[DFT (r2SCAN)] trigonal Ca2C12As (P-3m1, #164): compression modulus = 116 GPa
[hybrid DFT (HSE06)] monoclinic In3AlTi2Se10 (Cm, #8): theoretical minimum direct band gap = 1.44 eV
[r2SCAN+rVV10] CaSnSe2 (R-3m): density = 4.91 g cm⁻³, energy relative to the most stable decomposition products = 73 meV/atom, cohesive energy per atom = 4.11 eV per atom
[DFT (r2SCAN)] orthorhombic MgHfSb2O8(100) (Cmmm, #65): surface energy = 0.8 J m⁻²
[r2SCAN+rVV10] orthorhombic Cs2In2O3 (Pnc2, #30): shear modulus = 21.3 GPa, tensile modulus = 56.1 GPa
[DFT (r2SCAN)] ilmenite-type CaSnO3: formation energy = -2.5 eV per atom
[the bands' velocities (r2SCAN, with PBEsol's spin-orbit correction)] antifluorite Ir2P, spin-orbit: if heavy: plasma frequency ωp (r²SCAN, with any spin-orbit correction) = 7.33 eV
[Boltzmann equation in r2SCAN] tetragonal ZnSiS3 (P42/mnm, #136), temperature: 300: isotropic average of the lattice thermal conductivity tensor at 300 K (Boltzmann transport, r2SCAN meta-GGA) = 7.10 W/(m·K), lattice thermal conductivity along the least conductive direction at 300 K (r2SCAN) = 6.90 W/(m·K), max-to-min anisotropy ratio of the phonon thermal conductivity at 300 K from r²SCAN BTE calculations = 1.10, average phonon linewidth-to-frequency ratio at 300 K from the Boltzmann transport equation with r2SCAN = 1.18 %, r2SCAN BTE coherent share of κ_lat at 300 K = 1.61 %
[DFT (r2SCAN)] tetragonal Mo2O(102) (I41/amd, #141): workfunction = 3.8 eV
[r2SCAN+rVV10] monoclinic CaHf3S6 (C2/m, #12): width of the transparency window above the lowest plasmon = 0.98 eV, width of the spectral range with hyperbolic behavior = 0.97 eV, chroma = 23, CIE 1976 lightness (L*) = 46, a* value = 1, CIE b* = -23
[DFT (r2SCAN)] orthorhombic Ba4Bi3O11 (Amm2, #38): plasma frequency for light polarized along a = 0.30 eV, plasma energy along the b direction = 1.57 eV, ħω_p,c = 1.60 eV
[r2SCAN with the gap of HSE06, with independent particles] cubic Tl2SnCl6 (Fm-3m, #225): thin-film extinction coefficient (k) at λ = 193 nm = 0.60, film refractive index at 193 nm = 2.94
[Boltzmann equation in r2SCAN] rhombohedral MgSi(BO3)2 (R-3, #148), temperature: 300: isotropic average of the lattice thermal conductivity tensor at 300 K (Boltzmann transport, r2SCAN meta-GGA) = 25.48 W/(m·K), lattice thermal conductivity along the least conductive direction at 300 K (r2SCAN) = 16.7 W/(m·K), max-to-min anisotropy ratio of the phonon thermal conductivity at 300 K from r²SCAN BTE calculations = 1.79, average phonon linewidth-to-frequency ratio at 300 K from the Boltzmann transport equation with r2SCAN = 0.69 %, r2SCAN BTE coherent share of κ_lat at 300 K = 1.28 %
[hybrid DFT (HSE06)] orthorhombic CsGd2CuS4 (Cmcm, #63): theoretical minimum direct band gap = 1.97 eV
[hybrid DFT (HSE06)] NaCa2Br5 (Cmcm): net magnetization = 0.0 μB per atom
[DFT (r2SCAN)] rhombohedral TlBiTi2O6(10-14) (R3m, #160): surface energy = 0.7 J m⁻²
[r2SCAN+U+rVV10] delafossite CuCoO2 (R-3m, #166): theoretical minimum direct band gap = 2.02 eV
[rev-vdW-DF2] PbBiAuS3 (R3m): theoretical bandgap energy = 0.7 eV
[Boltzmann equation in r2SCAN+U] HfVO3 (Pnma): off-diagonal share of the phonon thermal conductivity at 300 K in an r2SCAN+U BTE calculation = 8.00 %, mean phonon Γ/ω at 300 K (r2SCAN+U BTE) = 3.10 %
[a model fitted to full electron-phonon transport (PBEsol, on bands fitted to HSE06's, with spin-orbit coupling)] tetragonal ZnBeTe2 (I-42d, #122), carriers: holes: peak directionally averaged thermoelectric power factor for holes, predicted by a model fit to full matrix elements = 17 μW/(cm K²)
[DFT (r2SCAN)] orthorhombic LiNiSi(011) (Pnma, #62), no spin: workfunction = 2.6 eV
[r2SCAN+rVV10] KPrSnTeSe2 (P3m1) (remark: 4f moments left out): net magnetization = 0.0 μB per atom
[a learned potential, quasi-harmonic to first order, on a structure that the potential relaxed and DFT didn't] tetragonal SiOS (I41/a, #88): direction-averaged linear CTE at 300 K (MLIP) = 16.4 ppm/K, MLIP-predicted mode-averaged Gruneisen parameter at T = 300 K = 0.32, constant-volume temperature derivative of pressure at 300 K from a machine-learned force field = 0.52 MPa/K, axial thermal expansivity along a at T = 300 K using a machine-learned force field = 4.1 ppm/K, coefficient of thermal expansion in the b direction at 300 K calculated with a machine learning interatomic potential = 4.1 ppm/K, linear thermal expansion coefficient αc at 300 K calculated with a machine learning interatomic potential = 40.9 ppm/K
[DFT (r2SCAN)] orthorhombic ZnGa2SnN4 (Pmn21, #31): formation energy = -0.4 eV per atom